{"formula": "La2H2Se", "sg": "P-3m1", "xc": "r²SCAN, from the Fermi surface", "mean plasma frequency [eV]": 2.74}
{"formula": "Chevrel phase LiMo6Se8", "sg": "R-3", "xc": "r²SCAN, from the Fermi surface", "mean plasma frequency [eV]": 1.32}